Computed values

r2SCAN gives v_N (q = 0) in N1 Si1 Zr3 (#63) a vacancy-induced change in total magnetic moment of 0.00 Bohr magnetons.
r2SCAN predicts that the (211) surface of Bi4Si3O12 (I-43d) has a surface energy per unit area of 0.97 J/m2.